Computed values

crystal  space group  method  L* value  a* value  CIELAB b*  C* value in CIELAB color space
hexagonal AuGaY  P6_3/mmc  r²SCAN  76  0.00  14  14
Hf2TiIrAu2Al3  Amm2  r²SCAN  76  3  2  4
tetragonal CuNi3  I4/mmm  r²SCAN  85  2  3  3
Pd2AgZn9  P4/mmm  r²SCAN  87  0.00  4  4
Sr2Pd6As  C2/m  r²SCAN  75  3  3  4
ZrTi2O  Cmmm  r²SCAN  80  0.00  2  3
tetragonal Ba2Te3  I4_1/amd  r2SCAN+rVV10  39  20  -16  26
tetragonal Hf4Ru5Sn  P4/mmm  r²SCAN  74  2  -1  2